Q: What does rev-vdW-DF2 give for CH3C(O)2CHC(CH3)O* → acac* + O* on the Ir(100) surface (acac: acetylacetonate) (remark: this method missed its lab check)?
A: The Ea from the adsorbed reactant is 0.13 eV.